Compound  Symmetry  Method  Unscreened plasma energy of free electrons [eV]  Least unscreened plasma energy over polarisations [eV]  Lowest plasmon [eV]  Plasmonic quality −ε1/ε2 at 633 nm  Sunlight absorbed by an opaque piece [%]  Daylight through a 10 nm film [%]
Mg3Au4Al2  C2/m, #12  r2SCAN  6.79  6.28  13.57  0.88  24  24